DFT results

r²SCAN run on ZrLi11Sb5 (Cm) finished: electronic permittivity = 9.38, lowest optical vibration at Γ = 57 cm⁻¹, highest vibration at Γ, with the longitudinal shift = 413 cm⁻¹, mean frequency of the polar vibrations = 133 cm⁻¹